DFT results

Calculations on Ta2Be2Si (Cmcm) with r2SCAN+rVV10 yield a formation energy of -0.43 eV atom⁻¹.
Calculations on Li3Ge2Cl7 (P1) with GGA-PBEsol yield a high-frequency dielectric constant of 4.07, a frequency of the lowest Γ-point optical mode of 32 1/cm, a frequency of the highest optical mode at the Γ point (LO–TO splitting included) of 404 1/cm and an average frequency of the IR-active modes of 73 1/cm.
Calculations on Ti3BC2 (R-3m) with r²SCAN yield a theoretical density of 4.68 g/cc, a decomposition energy ΔEd (compound minus competing phases) of 52 meV/atom, an energy of cohesion of 6.87 eV atom⁻¹ and a density of states at the Fermi energy of 0.36 per eV per atom.
With GGA-PBEsol, we obtain for HfWC2 (P63/mmc) a formation energy of -0.61 eV atom⁻¹.